Computed values

## hexagonal UHBr2 (space group P63/mmc, No. 194)
r²SCAN+rVV10 results
nearest neighbours (U–H): 2.29 Å
nearest neighbours (U–Br): 3.02 Å

## tetragonal RhYSi (space group P4/nmm, No. 129)
r2SCAN results
unscreened plasma energy of free electrons: 3.26 eV
least unscreened plasma energy over polarisations: 3.05 eV
lowest plasmon: 16.40 eV
sunlight absorbed by an opaque piece: 47 %
daylight through a 10 nm film: 30 %
width of hyperbolic range: 0.00 eV

## trigonal NiCeRbF6 (space group P-31c, No. 163)
r²SCAN+U results
nearest neighbours (Ni–F): 2.02 Å
nearest neighbours (Ce–F): 2.31 Å
nearest neighbours (Rb–F): 2.82 Å

## LaRh3Ge2 (space group Imma)
r2SCAN results
interband ε2 (3 eV): 12
interband ε2 (5 eV): 8.7

## monoclinic UTlCl5 (space group C2/c, No. 15)
r²SCAN+U results
field gradient Vzz (Tl): -3.50 ×10²¹ V/m²
field gradient's asymmetry (Tl): 0.18

## SrCu2Zn5 (space group Immm)
r2SCAN results
mean Bader basin volume (Sr): 18.9 Å³
mean Bader basin volume (Cu): 16.6 Å³
mean Bader basin volume (Zn): 17.2 Å³

## Pd4TlSb2As (space group Imm2)
r2SCAN results
band centre from the Fermi level (filled shells, Sb 5s): -9.75 eV
electrons per atom (filled shells, Sb 5p): 3.2
band centre from the Fermi level (filled shells, Sb 5p): -3.73 eV
electrons per atom (filled shells, As 4s): 1.7
band centre from the Fermi level (filled shells, As 4s): -11.59 eV
electrons per atom (filled shells, As 4p): 3.5

## monoclinic Zn6Au2Zr (space group C2/m, No. 12)
r2SCAN results
colour CIELAB (L*): 82
colour CIELAB (a*): 1
colour CIELAB (b*): -1
colour CIELAB (C*): 2

## tetragonal RhSrSi (space group P4/nmm, No. 129)
r²SCAN+rVV10 results
resistivity times mean free path along worst axis: 23.1 ×10⁻¹⁶ Ω m²

## tetragonal AgPtRh (space group P4/nmm, No. 129)
r2SCAN results
colour CIELAB (L*): 89
colour CIELAB (a*): -3
colour CIELAB (b*): 5
colour CIELAB (C*): 6

## monoclinic AgMg2Ba8 (space group C2/m, No. 12)
r2SCAN results
shear modulus: 6.4 GPa
Young's modulus: 16.2 GPa
Poisson ratio: 0.27
density: 3.84 g/cm³
hydrostatic bulk modulus: 11.9 GPa
universal anisotropy index: 0.45

## orthorhombic GeSeCl2 (space group Pnna, No. 52)
r²SCAN+rVV10 shifted to the HSE06 gap results
refractive index at 589 nm (along a): 2.11
refractive index at 589 nm (along b): 2.09
refractive index at 589 nm (along c): 1.98

## Sr2GeO4 (space group P21/m)
r2SCAN results
distance to the next valence band: 0.28 eV

## triclinic C7H7Ag2BrO8S (space group P-1, No. 2)
r²SCAN+rVV10 results
mean Bader charge (Ag): 0.70 e
mean Bader charge (H): 0.49 e
mean Bader charge (C): 0.30 e
mean Bader charge (O): -1.29 e
mean Bader charge (S): 3.42 e
mean Bader charge (Br): -0.04 e

## orthorhombic BeHgS2 (space group Pna21, No. 33)
r2SCAN results
bulk over shear modulus: 2.21
longitudinal sound speed: 4.54 km/s
transverse sound speed: 2.41 km/s
mean sound speed: 2.70 km/s
Debye temperature: 300 K
minimum lattice thermal conductivity: 0.73 W/(m K)

## cubic Al2CoNb3C (space group Fd-3m, No. 227)
r2SCAN results
states at the Fermi level: 0.50 per eV per atom

## triclinic BiFrCl14 (space group P1, No. 1)
r²SCAN+rVV10 results
electron mass (at 3° from b): 24 m_e

## orthorhombic Ga2IrLa6 (space group Amm2, No. 38)
r2SCAN results
unscreened plasma energy of free electrons: 2.13 eV
least unscreened plasma energy over polarisations: 1.87 eV
lowest plasmon: 11.56 eV
plasmonic quality −ε1/ε2 at 633 nm: 0.27
sunlight absorbed by an opaque piece: 38 %
daylight through a 10 nm film: 24 %

## monoclinic Zn11CuMg17 (space group Cm, No. 8)
r2SCAN results
resistivity times mean free path along worst axis: 18.1 ×10⁻¹⁶ Ω m²

## monoclinic V4CeCa3O12 (space group Pm, No. 6)
r²SCAN+U results
mean Bader basin volume (Ca): 11.3 Å³
mean Bader basin volume (Ce): 15.9 Å³
mean Bader basin volume (V): 6.9 Å³
mean Bader basin volume (O): 12.0 Å³

## orthorhombic Ac3PbTe2 (space group Immm, No. 71)
r²SCAN+rVV10 results
mean Bader basin volume (Pb): 50.2 Å³
mean Bader basin volume (Ac): 29.2 Å³
mean Bader basin volume (Te): 46.8 Å³

## C15H14ClCuN3O6 (space group P-1)
r²SCAN+rVV10 results
mean Bader basin volume (N): 9.6 Å³
mean Bader basin volume (H): 5.6 Å³
mean Bader basin volume (Cu): 10.5 Å³
mean Bader basin volume (C): 10.0 Å³
mean Bader basin volume (O): 14.7 Å³
mean Bader basin volume (Cl): 30.0 Å³

## tetragonal Cu4CaAs2 (space group P42/mnm, No. 136)
r2SCAN results
field gradient Vzz (Ca): -1.20 ×10²¹ V/m²
field gradient's asymmetry (Ca): 0.19
quadrupole coupling size (Ca): 1.18 MHz
highest NQR line (Ca): 0.252 MHz
field gradient Vzz (Cu): 1.05 ×10²¹ V/m²
field gradient's asymmetry (Cu): 0.10

## tetragonal RhTa2Ti2 (space group I4/mmm, No. 139)
r2SCAN results
plasma frequency: 5.31 eV
rms Fermi velocity: 4.29 ×10⁵ m/s
resistivity times mean free path: 7.89 ×10⁻¹⁶ Ω m²
lowest plasma frequency: 3.05 eV
highest plasma frequency: 6.13 eV
resistivity times mean free path along best axis: 5.96 ×10⁻¹⁶ Ω m²

## cubic Fr2SeCl6 (space group Fm-3m, No. 225)
r²SCAN+rVV10 results
mean Bader charge (Fr): 0.89 e
mean Bader charge (Se): 1.27 e
mean Bader charge (Cl): -0.51 e

## K2Ni3F8 (space group C2/m)
r²SCAN+U shifted to the HSE06 gap results
refractive index at long wavelengths: 1.45
electronic permittivity: 2.10
refractive index at 589 nm: 1.46
birefringence at long wavelengths: 0.014
birefringence at 589 nm: 0.015
Abbe number: 77

## monoclinic Fe2Tl2Br7 (space group Cm, No. 8)
r²SCAN+U+rVV10 results
electron density of states mass: 7.6 m_e
effective density of conduction states at 300 K: 5.3e+20 per cm³
distance to the next conduction band of its spin: 0.00 eV
distance to the conduction bottom of the other spin: 1.36 eV
hole mass: 4.4 m_e
hole density of states mass: 4.6 m_e

## K2SrV4O12 (space group P4/nbm)
r2SCAN results
shear modulus: 24.4 GPa
Young's modulus: 61.6 GPa
Poisson ratio: 0.26
density: 2.94 g/cm³
hydrostatic bulk modulus: 43.2 GPa
universal anisotropy index: 0.06

## trigonal Cu2Mg2Sr3Sb4 (space group P-3m1, No. 164)
r²SCAN+rVV10 results
electron mass (in the ab plane): 0.33 m_e
electron mass (along c): 6.1 m_e

## triclinic C10H12S4 (space group P-1, No. 2)
r²SCAN+rVV10 results
elastic constant (C11): 36.3 GPa
elastic constant (C12): 5.9 GPa
elastic constant (C13): 13.6 GPa
elastic constant (C22): 26.0 GPa
elastic constant (C23): 4.5 GPa
elastic constant (C33): 19.8 GPa

## hexagonal V2TiB6 (space group P6/mmm, No. 191)
r2SCAN results
volume: 8.0 Å³ per atom

## V2Mn3Ge2 (space group R3m)
r2SCAN results
interband ε2 (3 eV): 15
interband ε2 (5 eV): 11